Crystal  Space group  Case  Method  Result
IrO$_3$  R$\bar{3}$c, No. 167  neutral Ir vacancy, 32-atom host supercell  v2-sregTM  DOS within ~0.4 eV of E$_F$ 0.475 states/eV per atom
Na$_2$ZnGeO$_4$  Pc, No. 7  S replacing O (site 1 of 4), substitution level 1/16  HSE  computed largest energy gap near the Fermi level 3.942 eV; computed gap between the highest occupied and lowest unoccupied levels 3.942 eV